Relaxed structures from a DFT study of Pt on Ge's site at the 90° Shockley partial in Ge (Fd-3m)

They can include metastable forms and reference structures, such as a clean host or a free molecule. Learned potentials proposed many of the starting structures, and made any amorphous part.

The defect in the dipole's cell (Ge575Pt), relaxed in r2SCAN:
576
Lattice="19.6782 -19.7375 0.0104 21.9969 19.7375 -0.0297 0 0 16.0607" pbc="T T T"
Ge 20.501 -16.859 0.026
Ge 22.783 -16.02 0.021
Ge 15.713 -13.591 0.023
Ge 22.691 -13.563 0.014
Ge 18.037 -12.756 0.021
Ge 24.97 -12.696 0.009
Ge 11.008 -10.304 0.021
Ge 18.011 -10.282 0.014
Ge 24.942 -10.255 0.003
Ge 20.335 -9.458 0.009
Ge 20.37 -6.992 0.007
Ge 15.731 -6.16 0.004
Ge 22.695 -6.166 0
Ge 29.564 -6.203 0.002
Ge 8.613 -6.146 0.014
Ge 29.586 -3.766 -0.003
Ge 8.529 -3.669 0.004
Ge 15.834 -3.689 0.003
Ge 22.805 -3.702 -0.001
Ge 36.274 -3.703 0.025
Ge 3.828 -2.878 0.029
Ge 18.207 -2.878 0
Ge 18.526 -0.424 0.007
Ge 38.239 -0.449 0.034
Ge 1.126 0.414 0.047
Ge 35.469 2.795 0.031
Ge 7.674 2.919 -0.001
Ge 21.155 2.874 -0.003
Ge 14.359 3.024 0.016
Ge 30.633 3.571 0.029
Ge 23.503 3.702 -0.006
Ge 37.8 3.666 0.011
Ge 16.662 3.77 0.001
Ge 30.654 6.076 0.011
Ge 16.721 6.208 0.004
Ge 23.611 6.164 -0.004
Ge 33.001 6.926 -0.001
Ge 19.025 7.016 -0.003
Ge 25.953 6.973 -0.003
Ge 25.983 9.443 -0.002
Ge 19.045 9.467 0.002
Ge 14.456 10.267 0.022
Ge 21.351 10.286 -0.005
Ge 28.317 10.257 0.011
Ge 21.313 12.743 -0.003
Ge 28.29 12.736 0
Ge 16.694 13.567 0.013
Ge 23.619 13.564 -0.005
Ge 23.521 16.024 -0.001
Ge 18.882 16.837 0.01
Ge 31.879 -2.991 0.093
Ge 3.494 -0.415 0.091
Ge 7.952 0.45 0.077
Ge 14.423 12.706 0.053
Ge 13.926 0.645 0.275
Ge 32.59 -0.69 0.493
Ge 11.606 0.652 1.307
Ge 11.043 3.005 1.843
Ge 12.198 -6.085 1.947
Ge 12.234 -3.578 1.878
Ge 28.893 -0.465 1.928
Pt 34.633 -0.486 1.856
Ge 24.354 0.405 1.925
Ge 8.72 7.076 1.937
Ge 17.04 -16.866 2.038
Ge 19.335 -16.021 2.034
Ge 19.229 -13.564 2.026
Ge 26.126 -13.522 2
Ge 14.502 -12.801 2.031
Ge 21.533 -12.735 2.019
Ge 14.504 -10.302 2.017
Ge 21.499 -10.276 2.013
Ge 28.381 -10.237 1.979
Ge 16.84 -9.466 2.024
Ge 30.698 -9.475 1.998
Ge 9.839 -9.441 2.029
Ge 23.803 -9.439 2.012
Ge 16.876 -6.984 2.024
Ge 23.833 -6.987 2.007
Ge 30.689 -7.049 2.001
Ge 9.844 -6.93 2.016
Ge 19.22 -6.17 2.017
Ge 26.144 -6.169 1.996
Ge 5.033 -3.689 2.042
Ge 19.329 -3.701 2.018
Ge 26.24 -3.714 1.994
Ge 21.678 -2.873 2.003
Ge 28.557 -2.919 2.024
Ge 7.355 -2.827 2.049
Ge 14.678 -2.815 1.988
Ge 21.977 -0.417 1.983
Ge 17.493 0.426 2.035
Ge 39.359 0.407 2.02
Ge 4.266 2.888 2.021
Ge 17.72 2.885 2.012
Ge 24.665 2.859 1.986
Ge 34.179 3.529 2.039
Ge 27.061 3.641 1.978
Ge 20.041 3.711 2.006
Ge 6.511 3.772 1.984
Ge 13.273 3.902 1.996
Ge 34.162 6.05 2.01
Ge 27.132 6.124 1.991
Ge 20.145 6.17 2.004
Ge 13.299 6.309 2.008
Ge 29.495 6.914 2.033
Ge 15.608 7.042 2.011
Ge 22.467 6.997 2.001
Ge 29.509 9.421 2.015
Ge 15.609 9.472 2.022
Ge 22.499 9.459 2.004
Ge 17.899 10.295 2.007
Ge 24.822 10.28 2.003
Ge 17.86 12.746 2.008
Ge 24.795 12.747 2.006
Ge 20.154 13.559 2.007
Ge 27.116 13.579 2.007
Ge 20.049 16.007 2.011
Ge 22.33 16.846 2.004
Ge 22.013 19.307 2.011
Ge 32.981 -6.232 2.093
Ge 32.92 -3.785 2.143
Ge 35.167 -2.85 2.059
Ge 15.179 -0.383 2.084
Ge 4.669 0.436 2.097
Ge 31.742 2.733 2.094
Ge 7.084 -0.355 2.202
Ge 31.251 0.286 2.354
Ge 11.742 -0.355 3.611
Ge 35.879 0.234 3.818
Ge 11.13 -2.765 3.913
Ge 27.712 0.374 3.896
Ge 9.888 3.857 3.864
Ge 9.873 6.282 3.921
Ge 20.511 -16.854 4.042
Ge 22.79 -16.012 4.038
Ge 15.722 -13.602 4.032
Ge 22.688 -13.561 4.027
Ge 18.042 -12.761 4.032
Ge 24.976 -12.729 4.018
Ge 11.005 -10.306 4.034
Ge 18.018 -10.29 4.026
Ge 24.936 -10.285 4.014
Ge 20.34 -9.463 4.022
Ge 27.229 -9.466 3.995
Ge 13.334 -9.433 4.014
Ge 20.375 -6.999 4.018
Ge 27.23 -7.04 4.003
Ge 13.351 -6.926 3.989
Ge 29.539 -6.309 4.009
Ge 22.695 -6.166 4.013
Ge 8.683 -6.057 4.035
Ge 15.713 -6.132 4.028
Ge 29.555 -3.907 4.022
Ge 22.803 -3.707 4.006
Ge 36.32 -3.725 4.038
Ge 15.789 -3.648 4.034
Ge 8.67 -3.535 4.029
Ge 3.8 -2.886 4.039
Ge 18.183 -2.862 4.026
Ge 25.128 -2.884 3.997
Ge 3.474 -0.422 4.045
Ge 25.383 -0.43 3.961
Ge 38.263 -0.438 4.027
Ge 1.144 0.42 4.027
Ge 20.877 0.419 4.024
Ge 35.501 2.735 3.997
Ge 28.178 2.809 4.02
Ge 14.294 2.912 3.98
Ge 21.167 2.875 4.008
Ge 7.622 3.019 4.018
Ge 16.607 3.716 4.015
Ge 23.518 3.699 3.994
Ge 37.803 3.659 4.006
Ge 16.698 6.171 4.017
Ge 23.623 6.167 4.001
Ge 32.997 6.923 4.019
Ge 19.007 6.993 4.009
Ge 25.969 6.978 3.996
Ge 12.161 7.079 4.012
Ge 19.034 9.447 4.009
Ge 12.153 9.5 4.017
Ge 26.002 9.458 4.004
Ge 14.465 10.261 4.034
Ge 21.341 10.273 4.013
Ge 28.341 10.292 4.013
Ge 21.306 12.729 4.015
Ge 28.338 12.79 4.009
Ge 16.714 13.553 4.018
Ge 23.609 13.555 4.012
Ge 23.503 16.012 4.012
Ge 18.915 16.843 4.028
Ge 18.504 -0.408 4.081
Ge 14.036 0.449 4.063
Ge 30.623 3.554 4.122
Ge 30.649 6.065 4.072
Ge 14.447 12.69 4.065
Ge 31.781 -3.017 4.186
Ge 8.05 0.63 4.304
Ge 31.273 -0.661 4.699
Ge 10.359 0.641 5.346
Ge 28.941 -0.633 5.73
Ge 10.922 2.984 5.872
Ge 19.327 -16.026 6.05
Ge 19.227 -13.567 6.043
Ge 26.122 -13.509 6.041
Ge 14.552 -12.749 6.035
Ge 21.53 -12.74 6.037
Ge 14.526 -10.268 6.018
Ge 21.493 -10.283 6.032
Ge 28.384 -10.256 5.998
Ge 23.796 -9.455 6.022
Ge 30.684 -9.457 6.034
Ge 9.836 -9.445 6.041
Ge 16.858 -9.45 6.029
Ge 16.89 -6.979 6.024
Ge 23.817 -7.007 6.022
Ge 30.681 -7.036 6.039
Ge 9.842 -6.939 6.039
Ge 19.231 -6.167 6.024
Ge 26.122 -6.199 6.011
Ge 12.191 -6.092 6.013
Ge 26.181 -3.762 6.013
Ge 5.016 -3.71 6.036
Ge 19.342 -3.704 6.02
Ge 12.22 -3.588 5.988
Ge 28.482 -3.009 5.997
Ge 21.69 -2.871 6.015
Ge 35.184 -2.908 6.049
Ge 7.318 -2.823 6.025
Ge 21.994 -0.418 6.02
Ge 34.957 -0.435 5.964
Ge 24.333 0.422 5.989
Ge 39.411 0.415 6.009
Ge 4.27 2.899 6.036
Ge 17.706 2.877 6.024
Ge 24.64 2.875 6.01
Ge 34.325 3.641 6.02
Ge 13.233 3.747 5.997
Ge 20.038 3.703 6.013
Ge 27.014 3.682 6.004
Ge 6.52 3.793 6.047
Ge 34.234 6.125 6.013
Ge 13.267 6.193 6.003
Ge 20.143 6.166 6.015
Ge 27.111 6.153 6.014
Ge 8.731 7.049 5.956
Ge 15.573 6.997 6.023
Ge 22.469 6.985 6.011
Ge 29.467 6.955 6.044
Ge 15.592 9.44 6.039
Ge 22.499 9.447 6.016
Ge 29.498 9.446 6.028
Ge 17.892 10.263 6.015
Ge 24.822 10.265 6.014
Ge 17.867 12.711 6.015
Ge 24.79 12.732 6.015
Ge 20.155 13.552 6.026
Ge 27.108 13.561 6.015
Ge 20.067 16.005 6.03
Ge 22.346 16.85 6.026
Ge 22.076 19.319 6.023
Ge 17.029 -16.867 6.052
Ge 32.98 -6.26 6.084
Ge 32.966 -3.839 6.134
Ge 14.633 -2.814 6.068
Ge 6.804 -0.384 6.133
Ge 4.501 0.432 6.078
Ge 17.323 0.431 6.091
Ge 31.997 2.789 6.123
Ge 14.896 -0.345 6.202
Ge 32.659 0.382 6.4
Ge 10.226 -0.389 7.626
Ge 27.937 0.346 7.822
Ge 10.851 -2.802 7.92
Ge 25.516 -0.431 7.941
Ge 9.888 3.841 7.914
Ge 22.696 -13.558 8.045
Ge 24.974 -12.692 8.04
Ge 11.008 -10.303 8.047
Ge 18.021 -10.27 8.044
Ge 24.946 -10.249 8.033
Ge 13.344 -9.458 8.028
Ge 20.342 -9.449 8.039
Ge 27.248 -9.432 8.006
Ge 13.377 -6.968 8.004
Ge 20.373 -6.986 8.037
Ge 27.267 -6.992 8.019
Ge 15.731 -6.16 8.034
Ge 22.697 -6.162 8.03
Ge 29.574 -6.189 8.039
Ge 8.611 -6.144 8.045
Ge 36.326 -3.796 8.025
Ge 8.527 -3.668 8.036
Ge 15.834 -3.688 8.032
Ge 22.801 -3.699 8.029
Ge 29.609 -3.744 8.041
Ge 18.206 -2.877 8.028
Ge 25.132 -2.875 8.016
Ge 18.526 -0.423 8.034
Ge 38.358 -0.436 8.023
Ge 20.862 0.422 8.008
Ge 36.057 0.381 7.953
Ge 28.208 2.812 7.973
Ge 35.53 2.815 8.043
Ge 7.671 2.917 8.03
Ge 21.153 2.877 8.025
Ge 14.359 3.022 8.045
Ge 23.502 3.703 8.02
Ge 37.83 3.706 8.038
Ge 16.662 3.769 8.029
Ge 30.65 6.083 8.036
Ge 16.721 6.206 8.031
Ge 23.609 6.165 8.025
Ge 9.864 6.263 7.966
Ge 32.999 6.926 8.017
Ge 12.162 7.038 8.007
Ge 19.025 7.015 8.024
Ge 25.951 6.973 8.025
Ge 25.981 9.443 8.028
Ge 12.158 9.458 8.013
Ge 19.045 9.465 8.029
Ge 14.457 10.256 8.049
Ge 21.353 10.28 8.027
Ge 28.315 10.259 8.038
Ge 21.319 12.735 8.032
Ge 28.288 12.738 8.03
Ge 16.721 13.509 8.021
Ge 23.623 13.562 8.028
Ge 23.527 16.021 8.032
Ge 18.899 16.832 8.031
Ge 20.51 -16.855 8.06
Ge 22.789 -16.016 8.053
Ge 15.736 -13.567 8.051
Ge 18.054 -12.737 8.051
Ge 3.832 -2.879 8.063
Ge 3.512 -0.414 8.132
Ge 1.158 0.419 8.094
Ge 7.945 0.448 8.111
Ge 30.622 3.579 8.05
Ge 14.434 12.687 8.081
Ge 31.921 -2.986 8.167
Ge 13.927 0.644 8.304
Ge 32.49 -0.643 8.675
Ge 11.606 0.65 9.337
Ge 34.788 -0.633 9.751
Ge 12.234 -3.578 9.909
Ge 11.043 3.002 9.873
Ge 26.122 -13.527 10.032
Ge 14.501 -10.3 10.045
Ge 21.501 -10.274 10.044
Ge 28.375 -10.249 10.01
Ge 30.688 -9.495 10.027
Ge 23.804 -9.438 10.042
Ge 30.681 -7.076 10.03
Ge 23.831 -6.986 10.037
Ge 9.844 -6.93 10.046
Ge 19.218 -6.169 10.047
Ge 26.141 -6.168 10.026
Ge 12.198 -6.085 9.977
Ge 19.324 -3.701 10.048
Ge 26.232 -3.714 10.024
Ge 35.218 -3.018 10.045
Ge 21.672 -2.872 10.033
Ge 14.679 -2.815 10.018
Ge 21.967 -0.417 10.012
Ge 28.792 -0.447 9.956
Ge 24.338 0.409 9.954
Ge 39.382 0.42 10.048
Ge 17.72 2.886 10.043
Ge 24.656 2.862 10.015
Ge 34.169 3.53 10.031
Ge 27.05 3.646 10.007
Ge 20.041 3.713 10.037
Ge 6.508 3.768 10.017
Ge 13.273 3.899 10.027
Ge 27.127 6.127 10.02
Ge 34.157 6.05 10.025
Ge 20.143 6.174 10.037
Ge 13.299 6.304 10.038
Ge 15.609 7.035 10.04
Ge 22.466 6.995 10.034
Ge 8.714 7.067 9.968
Ge 29.506 9.426 10.042
Ge 22.498 9.457 10.039
Ge 17.903 10.285 10.041
Ge 24.821 10.279 10.036
Ge 17.866 12.728 10.044
Ge 24.794 12.746 10.04
Ge 20.153 13.555 10.039
Ge 27.115 13.578 10.041
Ge 20.052 16.005 10.037
Ge 22.331 16.846 10.036
Ge 17.048 -16.855 10.065
Ge 19.341 -16.015 10.066
Ge 19.234 -13.558 10.056
Ge 14.503 -12.798 10.055
Ge 21.536 -12.732 10.05
Ge 16.839 -9.464 10.053
Ge 9.839 -9.442 10.057
Ge 16.874 -6.984 10.054
Ge 32.969 -6.284 10.122
Ge 5.032 -3.69 10.077
Ge 28.544 -2.911 10.055
Ge 7.355 -2.828 10.083
Ge 15.181 -0.382 10.114
Ge 4.668 0.434 10.142
Ge 17.497 0.427 10.065
Ge 31.706 2.76 10.126
Ge 4.263 2.885 10.056
Ge 29.489 6.923 10.058
Ge 15.612 9.461 10.05
Ge 22.026 19.309 10.051
Ge 32.954 -3.862 10.174
Ge 7.083 -0.356 10.241
Ge 31.085 0.35 10.385
Ge 11.743 -0.356 11.641
Ge 35.77 0.36 11.831
Ge 11.132 -2.765 11.944
Ge 27.66 0.381 11.945
Ge 9.887 3.854 11.894
Ge 24.973 -12.731 12.05
Ge 24.934 -10.287 12.045
Ge 27.227 -9.468 12.024
Ge 13.334 -9.433 12.044
Ge 20.374 -6.998 12.048
Ge 27.228 -7.042 12.032
Ge 13.351 -6.927 12.02
Ge 29.537 -6.312 12.032
Ge 22.693 -6.166 12.043
Ge 29.562 -3.908 12.038
Ge 22.796 -3.708 12.035
Ge 25.116 -2.884 12.025
Ge 25.347 -0.426 12
Ge 38.171 -0.438 11.982
Ge 35.485 2.824 12.01
Ge 14.295 2.912 12.012
Ge 21.166 2.877 12.04
Ge 7.622 3.016 12.05
Ge 16.607 3.716 12.047
Ge 23.517 3.699 12.028
Ge 37.806 3.684 12.029
Ge 16.698 6.171 12.049
Ge 23.623 6.166 12.035
Ge 9.872 6.277 11.951
Ge 32.995 6.918 12.044
Ge 19.005 6.996 12.046
Ge 25.969 6.978 12.029
Ge 12.159 7.072 12.042
Ge 12.151 9.49 12.046
Ge 26.002 9.458 12.036
Ge 21.338 10.274 12.047
Ge 28.342 10.291 12.045
Ge 21.301 12.731 12.05
Ge 28.339 12.788 12.041
Ge 23.605 13.556 12.046
Ge 23.497 16.014 12.046
Ge 18.893 16.847 12.039
Ge 20.506 -16.855 12.076
Ge 22.786 -16.014 12.072
Ge 15.725 -13.586 12.058
Ge 22.686 -13.563 12.059
Ge 18.045 -12.753 12.06
Ge 11.006 -10.308 12.062
Ge 18.019 -10.285 12.055
Ge 20.34 -9.461 12.051
Ge 8.684 -6.059 12.066
Ge 15.713 -6.132 12.059
Ge 36.324 -3.766 12.084
Ge 15.789 -3.648 12.066
Ge 8.672 -3.536 12.06
Ge 3.796 -2.887 12.075
Ge 18.183 -2.862 12.058
Ge 3.461 -0.424 12.091
Ge 18.504 -0.407 12.114
Ge 1.123 0.418 12.078
Ge 14.038 0.448 12.094
Ge 20.878 0.42 12.059
Ge 28.157 2.813 12.052
Ge 30.638 6.084 12.099
Ge 19.03 9.453 12.051
Ge 14.466 10.242 12.064
Ge 14.45 12.66 12.094
Ge 16.714 13.531 12.059
Ge 31.794 -3.021 12.187
Ge 30.595 3.584 12.151
Ge 8.054 0.628 12.338
Ge 31.218 -0.665 12.662
Ge 10.363 0.641 13.377
Ge 28.919 -0.653 13.745
Ge 34.861 -0.429 13.925
Ge 10.924 2.985 13.903
Ge 28.381 -10.26 14.027
Ge 26.116 -6.207 14.04
Ge 12.192 -6.093 14.044
Ge 26.171 -3.771 14.035
Ge 12.222 -3.589 14.019
Ge 28.471 -3.027 14.014
Ge 21.689 -2.872 14.047
Ge 24.331 0.421 14.038
Ge 39.275 0.399 14.031
Ge 24.639 2.874 14.046
Ge 13.234 3.747 14.028
Ge 20.038 3.703 14.046
Ge 27.013 3.682 14.045
Ge 13.267 6.194 14.035
Ge 20.143 6.166 14.049
Ge 27.112 6.152 14.049
Ge 8.73 7.046 13.985
Ge 22.469 6.985 14.044
Ge 22.499 9.448 14.048
Ge 24.822 10.265 14.046
Ge 24.789 12.733 14.046
Ge 27.108 13.559 14.047
Ge 17.001 -16.87 14.079
Ge 19.31 -16.037 14.08
Ge 19.215 -13.575 14.073
Ge 26.121 -13.511 14.071
Ge 14.547 -12.75 14.065
Ge 21.521 -12.748 14.069
Ge 14.524 -10.269 14.051
Ge 21.487 -10.29 14.062
Ge 16.857 -9.451 14.06
Ge 23.79 -9.461 14.052
Ge 30.681 -9.462 14.06
Ge 9.838 -9.449 14.072
Ge 16.889 -6.98 14.055
Ge 23.811 -7.013 14.051
Ge 30.675 -7.044 14.062
Ge 9.844 -6.942 14.07
Ge 32.976 -6.275 14.099
Ge 19.231 -6.168 14.055
Ge 32.948 -3.861 14.147
Ge 5.016 -3.712 14.067
Ge 19.342 -3.705 14.052
Ge 35.149 -2.894 14.054
Ge 7.318 -2.824 14.056
Ge 14.633 -2.814 14.099
Ge 21.993 -0.419 14.06
Ge 4.502 0.432 14.111
Ge 17.324 0.432 14.124
Ge 31.97 2.811 14.125
Ge 4.269 2.898 14.067
Ge 17.707 2.878 14.057
Ge 34.3 3.654 14.055
Ge 6.519 3.792 14.078
Ge 34.226 6.134 14.051
Ge 15.574 6.998 14.058
Ge 29.468 6.957 14.082
Ge 15.591 9.44 14.075
Ge 29.498 9.446 14.061
Ge 17.885 10.275 14.063
Ge 17.852 12.729 14.07
Ge 20.141 13.564 14.055
Ge 20.044 16.021 14.057
Ge 22.329 16.854 14.058
Ge 21.993 19.316 14.054
Ge 6.806 -0.385 14.166
Ge 14.897 -0.345 14.234
Ge 32.569 0.4 14.339
Ge 10.23 -0.389 15.655
Ge 27.98 0.332 15.866
Ge 9.89 3.845 15.944
Ge 27.243 -9.439 16.034
Ge 13.377 -6.969 16.036
Ge 27.26 -7.003 16.047
Ge 25.138 -2.878 16.046
Ge 10.852 -2.803 15.951
Ge 25.542 -0.435 15.98
Ge 35.871 0.31 16.014
Ge 20.861 0.42 16.045
Ge 28.22 2.803 16.007
Ge 9.865 6.268 15.995
Ge 12.164 7.044 16.038
Ge 12.157 9.467 16.044
Ge 13.344 -9.459 16.061
